PBE+D3(BJ) run on ZnAl2SiO6 (space group P-3m1) finished: electron effective mass = 0.43 m_0
LDA run on Hg2SSe (space group R3m), on the lattice of Pb2SSe (remark: doubtful) finished: N(E) within ~0.2 eV of EF = 0.035 states/eV per atom
r²SCAN run on NbRuCuAl (space group Pmmm), +0.8% biaxial strain in the (001) plane finished: N(E) within ~0.2 eV of EF = 0.450 states/eV per atom, mean Fermi velocity ⟨vF⟩ = 5.459 10⁵ m/s, energy difference ΔE with respect to the unstrained lattice = 2.254 meV/atom, ⟨σ∥⟩ (tension positive) = 3.321 GPa
PBE run on Ga3As2Sb (space group Pm) (remark: doubtful) finished: elastic Debye temperature θD = 288.4 K
LDA run on Mo3ZrN2 (space group Amm2), at 15 GPa finished: theoretical Eg = 0.00 eV
PET-OMat-S (machine-learned potential) run on bcc Fe (space group Im-3m), started as Fmmm finished: modulus of rigidity (Hill average) = 81.78 GPa, VRH Young's modulus = 200.8 GPa, elastic modulus C11 = 204.1 GPa, elastic modulus C12 = 82.03 GPa, elastic modulus C44 = 99.46 GPa, E − E_bcc = -0.99 meV/atom [observed: shear modulus 81 GPa (industrial pure iron), Young's modulus 211 GPa (electrolytic iron), C11 237 GPa (α, single crystal), C12 135 GPa (single crystal, 293 K), C44 116.5 GPa (bcc, single crystal, 298 K)]
r²SCAN run on In2AlBi3 (space group P3m1, no. 156) (remark: doubtful) finished: N(E) within ~0.2 eV of EF = 0.037 states/eV per atom
r²SCAN run on Li4NbFe3O8 (space group C2/m) finished: highest spin moment of any atom = 3.920 μB
PBEsol run on Li5In4 (space group P-3m1), +0.8% uniaxial strain along [11-20] finished: theoretical Eg = 0.00 eV
PBEsol run on HfTiN2O (space group Cm, no. 8), applied [100]–[010] shear of +3.38% finished: shear component of the stress tensor = 3.784 GPa
PBEsol run on marcasite-type iron diphosphide, (001) biaxial strain, ε = +3% (remark: doubtful: the gap is so narrow that the bands may be inverted) finished: electron effective mass = 0.98 m_0
HSE06@PBE run on In2SeS, sheet (remark: doubtful) finished: electron affinity = 4.22 eV